{"compound": "a-SiO2 with a surface OH coverage of 4.1 per nm²", "system": "reaction O-H* + CoCp2 → O-Co(C5H5)* + CpH (CoCp2 = bis(cyclopentadienyl)cobalt) at a full inhibitor layer of (dimethylamino)trimethylsilane (bound by SiMe3(NMe2) + H* → SiC3H9* + C2H7N; 2.8 per nm²), less one molecule per cell,, supercell area of 1.45 nm²", "method": "r2SCAN+rVV10", "remark": "not checked against measurements; one patch of a glass that a learned potential made; the slab has a lower form", "transition-state energy (relative to the separated reactants) [eV]": 0.81, "activation barrier (from the adsorbed state) [eV]": 1.53, "shift of the transition-state energy by the inhibitor (inhibited less uninhibited surface, each at its best site) [eV]": 0.79, "reaction energy (from the separated reactants to the adsorbed products) [eV]": 0.13, "reaction energy (from the separated reactants to the separated products) [eV]": 1.16}
{"compound": "non-crystalline Al2SiO5", "system": "reaction Si-O + NH3 → Si-NH2 + H-O of one molecule with one Si-O bond, arithmetic mean across 3 typical bonds", "method": "r2SCAN+rVV10", "remark": "barely checked against measurements; a learned potential made the glass; probably about 0.2 eV too low, to judge by coupled cluster on molecules; the search is unsure in glasses with a metal; at some sites the attacked bond doesn't fully break; at some sites a higher saddle may lie on the way", "transition-state energy (relative to the free gas and the empty glass) [eV]": 2.16}
{"compound": "hydrogenated a-SiCN containing 39 atom % H (Si36N22C28H54 supercell)", "system": "reaction Si-N + CH3OH → Si-OCH3 + H-N of one molecule with one Si-N bond, one site selected as typical, initial bond length 1.72 Å, attacked Si linked to 2 N and 2 C, leaving-group N to 3 Si at 113° and 121° to the bond being broken", "method": "rev-vdW-DF2 on r2SCAN+rVV10 geometries", "remark": "barely checked against measurements; the glass is a bond-switching model; probably about 0.2 eV too low, to judge by coupled cluster on molecules; the attacked bond doesn't fully break", "transition-state energy (relative to the free gas and the empty glass) [eV]": 1.55, "activation barrier (from the molecule's lowest state beside the bond) [eV]": 2.13}
{"compound": "non-crystalline Si4O5N2", "system": "reaction Si-N + HF → Si-F + H-N of one molecule with one Si-N bond, for one typical Si–N bond of length 1.73 Å, Si bound to 2 O and 2 N, departing N bound to 3 Si, Si–N–Si angles of 131° and 131° to this bond", "method": "rev-vdW-DF2 on r2SCAN+rVV10 geometries", "remark": "barely checked against measurements; a learned potential made the glass; probably about 0.2 eV too low, to judge by coupled cluster on molecules; the highest of 2 saddles; the attacked bond doesn't fully break; a higher saddle may lie on the way", "transition-state energy (relative to the free gas and the empty glass) [eV]": 0.86, "activation barrier (from the molecule's lowest state beside the bond) [eV]": 1.30}
{"compound": "amorphous HfO2 with 6.7 OH per nm²", "system": "reaction [C5H7O2]* + Hf(MeCp)2Me(OMe) → Me* + [C5H7O2]Hf(MeCp)2(OMe)* (Hf(MeCp)2Me(OMe) = methoxo(methyl)bis(methylcyclopentadienyl)hafnium) at a full inhibitor layer of acetylacetone (enol) (bound by Hacac + OH* → C5H7O2* + H2O; 3.3 per nm²), 1.19 nm² cell", "method": "r2SCAN+rVV10", "remark": "not checked against measurements; an unconfirmed saddle; one patch of a glass that a learned potential made", "transition-state energy (relative to the separated reactants) [eV]": 1.35, "activation barrier (from the adsorbed state) [eV]": 2.09}
{"compound": "pristine Ru(0001)", "system": "reaction HfCp(NMe2)3 → C11H22HfN3* + H* (by C-H scission; HfCp(NMe2)3 = (cyclopentadienyl)tris(dimethylamido)hafnium) at a full inhibitor layer of butanethiol (bound by BuSH → C4H9S* + ½ H2; 5.7 per nm²), supercell area of 1.57 nm²", "method": "rev-vdW-DF2//r2SCAN+rVV10", "remark": "not checked against measurements; a surface atom is drawn up, over an unknown barrier; from a constrained structure, not a true saddle; the inhibitors move aside, over an unknown barrier", "transition-state energy (relative to the separated reactants) [eV]": 5.76, "activation barrier (from the adsorbed state) [eV]": 6.35, "shift of the transition-state energy by the inhibitor (inhibited less uninhibited surface, each at its best site) [eV]": 8.09}
{"compound": "pristine W(110)", "system": "reaction Hf(OiPr)4 → C12H27HfO4* + H* (by C-H scission; Hf(OiPr)4 = tetraisopropoxohafnium) at a full inhibitor layer of bis(dimethylamino)dimethylsilane (bound by SiMe2(NMe2)2 → SiC4H12N* + C2H6N*; 1.3 per nm²), supercell area of 1.48 nm²", "method": "optB88-vdW//r2SCAN+rVV10", "remark": "not checked against measurements; an unconfirmed saddle; the inhibitors move aside, over an unknown barrier", "transition-state energy (relative to the separated reactants) [eV]": 0.35, "activation barrier (from the adsorbed state) [eV]": 1.56, "shift of the transition-state energy by the inhibitor (inhibited less uninhibited surface, each at its best site) [eV]": 3.22}
{"compound": "NH2/NH-terminated amorphous Si3N4 (4.3 NH2/nm², 4.3 NH/nm²)", "system": "reaction [CH3O3S]* + HfCl4 → Cl* + [CH3O3S]HfCl3 at a full inhibitor layer of methanesulfonic acid (bound by MeSO3H + NH2* → CH3SO3* + NH3; 3.4 per nm²), less one molecule per cell,, supercell area of 1.16 nm²", "method": "rev-vdW-DF2//r2SCAN+rVV10", "remark": "not checked against measurements; its edge-sharing tetrahedra may be unusually reactive; one patch of a glass that a learned potential made; the slab has a lower form", "transition-state energy (relative to the separated reactants) [eV]": 1.06, "activation barrier (from the adsorbed state) [eV]": 2.07, "reaction energy (from the separated reactants to the adsorbed products) [eV]": 0.70, "reaction energy (from the separated reactants to the separated products) [eV]": 0.43}
{"compound": "pristine Mo(110)", "system": "reaction Mo(cht)(CO)3 → Mo(cht)(CO)2* + CO* (Mo(cht)(CO)3 = tricarbonyl(cycloheptatriene)molybdenum) at a full inhibitor layer of trimethoxy(propyl)silane (bound by Si(nPr)(OMe)3 → SiC5H13O2* + CH2O* + ½ H2; 2.0 per nm²), less one molecule per cell,, supercell area of 1.54 nm²", "method": "rev-vdW-DF2//r2SCAN+rVV10", "remark": "not checked against measurements; a spectator ligand has slipped on or left its metal; an unconfirmed saddle; the inhibitors move aside, over an unknown barrier", "transition-state energy (relative to the separated reactants) [eV]": -5.35, "shift of the transition-state energy by the inhibitor (inhibited less uninhibited surface, each at its best site) [eV]": -0.41}
{"compound": "non-crystalline GeO2", "system": "reaction Ge-O + H2O → Ge-OH + H-O of one molecule with one Ge-O bond, scission of a representative 1.76 Å bond, with 4 O around the attacked germanium and 2 Ge subtending 126° at the leaving oxygen", "method": "rev-vdW-DF2 on r2SCAN+rVV10 geometries", "remark": "barely checked against measurements; a learned potential made the glass; probably about 0.2 eV too low, to judge by coupled cluster on molecules; the highest of 2 saddles", "transition-state energy (relative to the free gas and the empty glass) [eV]": 0.83}
{"compound": "native-oxide model for ruthenium consisting of a disordered RuO2 layer on Ru(0001) with 3.8 OH per square nanometre", "system": "reaction Ru(tmm)(CO)3 → Ru(tmm)(CO)2* + CO (Ru(tmm)(CO)3 = tricarbonyl(trimethylenemethane)ruthenium), supercell area of 1.57 nm²", "method": "optB88-vdW//r2SCAN+rVV10", "remark": "r2SCAN+rVV10 missed its lab check on barriers; its electronic state is in doubt; one patch of a glass that a learned potential made; other bonds change too", "transition-state energy (relative to the separated reactants) [eV]": 0.29}
{"compound": "clean TiN(100)", "system": "reaction [C6H5N]H* + HfCl4 → [C6H5N]HfCl3* + HCl at a full inhibitor layer of aniline (bound by aniline → C6H6N* + ½ H2; 4.5 per nm²), less one molecule per cell,, supercell area of 1.78 nm²", "method": "rev-vdW-DF2//r2SCAN+rVV10", "remark": "not checked against measurements; from a constrained structure, not a true saddle; the products lie above the transition state", "transition-state energy (relative to the separated reactants) [eV]": 0.76}